Simulation summary

HSE06 (partly with r²SCAN force constants) + T-matrix and Boltzmann transport predicts that a carbon dopant on an oxygen site (CO) in α-Al₂O₃ [R-3c] (1×10^20 uncharged defects per cm³, each with 2 unpaired electrons) (remark: the same calculation in r2SCAN missed its lab check; leaves out scattering by the defect's spin or reorientation) has an average inverse relaxation time for phonon-defect scattering at 2 THz (mass term only) of 0.0015 ns⁻¹, an average inverse relaxation time for phonon-defect scattering at 3 THz (mass term only) of 0.0075 ns⁻¹, an average inverse relaxation time for phonon-defect scattering at 4 THz (mass term only) of 0.023 ns⁻¹, an average inverse relaxation time for phonon-defect scattering at 6 THz (mass term only) of 0.12 ns⁻¹, an average inverse relaxation time for phonon-defect scattering at 8 THz (mass term only) of 0.26 ns⁻¹ and an average inverse relaxation time for phonon-defect scattering at 12 THz (mass term only) of 5.7 ns⁻¹. r²SCAN ΔSCF on HSE06 geometries gives an O atom (bonded to 1 H at 0.96 Å, 1 Zn at 2.04 Å, 1 Hf at 2.16 Å and 1 In at 2.28 Å; bonded to the added H; 1.2 Å into the amorphous In3GaZn2O8 from the interface) at an O vacancy with added NH (charge +2; 0.4 Å into the amorphous In3GaZn2O8 from the interface) in a stack of amorphous In₃GaZn₂O₈ with an amorphous HfO₂ overlayer (remark: atoms' shifts narrowly missed their lab check; one small model of the interface; includes a wider rearrangement of the stack; the passivant doesn't stay bonded at the defect; a lower structure may be missing) an O 1s CLS vs. the same atom with the defect absent of 2.33 eV.